DFT results

[r2SCAN+rVV10] Y4GaTe2S in P2/m: elastic constant (C44) = 58.3 GPa, elastic constant (C55) = 57.5 GPa, elastic constant (C66) = 45.0 GPa, elastic constant (C15) = -19.2 GPa, elastic constant (C25) = 20.5 GPa, elastic constant (C35) = 1.3 GPa
[DFT (r2SCAN)] Ti6C4P in Cmcm: resistivity times mean free path along worst axis = 74.9 ×10⁻¹⁶ Ω m²
[r2SCAN+rVV10] MgGa2S4 in R-3m: quadrupole coupling size (Ga) = 29.3 MHz, highest NQR line (Ga) = 14.7 MHz
[DFT (r2SCAN)] LaNi3Al9 in R32: interband ε2 (3 eV) = 21, interband ε2 (5 eV) = 9.5
[DFT (r2SCAN)] Y4Mg7Ge6 in C2/m: plasma frequency = 2.15 eV, rms Fermi velocity = 3.52 ×10⁵ m/s, resistivity times mean free path = 41.7 ×10⁻¹⁶ Ω m², lowest plasma frequency = 1.51 eV, highest plasma frequency = 2.77 eV, resistivity times mean free path along best axis = 27.4 ×10⁻¹⁶ Ω m²
[DFT (r2SCAN)] Ca3Sn13 in Amm2, 119Sn Mössbauer spectrum: mean isomer shift against CaSnO3 or SnO2 = 2.65 mm/s
[DFT (r2SCAN)] MnRh6In5 in Cmmm: theoretical band gap = 0.00 eV
[r2SCAN+rVV10] Cs3BeCl5 in I4/mcm: electrons per atom (filled shells, Cs 5p) = 6.0, band centre from the valence band top (filled shells, Cs 5p) = -6.02 eV, electrons per atom (filled shells, Cl 3p) = 5.6, band centre from the valence band top (filled shells, Cl 3p) = -1.13 eV